silicon carbide in P63mc, substitutional In on the Si site at the C core of the basal 90° Shockley partial dislocation, 4H polytype, Burgers vector 1/3⟨1-100⟩, line along ⟨11-20⟩, glide plane (0001), core structure: glide set, with the double-period reconstruction, one defect per 12.3 Å of line / dielectric-dependent r2SCAN hybrid on r2SCAN geometries (remark: the same calculation in r2SCAN missed its lab check in Si) / binding energy to the dislocation in charge state -1 (positive = attractive) 1.20 eV
gallium(III) arsenide in F-43m, substitutional Mn on the Ga site at the As-core 90° Shockley partial, Burgers vector 1/6⟨112⟩, line along ⟨110⟩, glide plane (111), core structure: glide set, with the double-period reconstruction, one defect per 16.0 Å of line / r²SCAN (remark: this method missed its lab check in Si; includes the potential of a charged line, which depends on the cell) / binding energy to the dislocation in charge state -1 (positive = attractive) 0.72 eV
silicon in Fd-3m, interstitial molybdenum atom at the Frank partial dislocation bounding an extrinsic stacking fault, Burgers vector 1/3⟨111⟩, line along ⟨110⟩, fault plane (111), core structure: 5/7 ring, with every atom fourfold, one defect per 15.4 Å of line / HSE06 on r2SCAN geometries (remark: the same calculation in r2SCAN missed its lab check) / dislocation binding energy for a Fermi level 0.19 eV above the valence band maximum, positive if attractive 0.85 eV / dislocation binding energy for a Fermi level 0.8 eV above the valence band maximum, positive if attractive 0.86 eV